Compound	System	Theory	Remark	Initial-state indium 1s core-electron binding energy minus its mean value in the film without defects [eV]	ΔE_B(In 1s, initial state) with respect to the same site in the defect-free cell [eV]
amorphous InGaZnO4 (cooled at 3 K/ps)	In atom (with a share of the trapped electrons; neighbours O at 2.10, 2.16 and 2.29 Å; nearest metal Ga at 2.80 Å; 1.72 Å from the defect) at an O vacancy holding one H (charge -1; as H on metal; the missing O was bonded to 1 In, 1 Ga and 1 Zn; nearest metals In at 1.7 Å, Ga at 1.8 Å, Zn at 2.1 Å, Zn at 2.8 Å and Ga at 3.1 Å)	DFT (r2SCAN)	not checked against measurements; a learned potential made the glass; metals trap two of the electrons, and in HSE06 such forms are almost never as stable as charge +1; without the cell's charged background, about 0.2 eV higher per unit of positive charge; with the core hole its sign may differ	0.49	0.05
a-InGaZnO (In:Ga:Zn = 1:3:2)	In atom (bonded to 5 O; 3.90 Å from the defect) at interstitial H (charge -1; as a hydroxyl; nearest metals Zn at 2.4 Å, Zn at 2.5 Å, Ga at 2.5 Å, Zn at 2.8 Å and In at 3.1 Å)	DFT (r2SCAN)	not checked against measurements; a learned potential made the glass; metals trap two of the electrons, and in HSE06 such forms are almost never as stable as charge +1; includes a lasting rearrangement of the glass; without the cell's charged background, about 0.2 eV higher per unit of positive charge; with the core hole its sign may differ	-0.07	0.04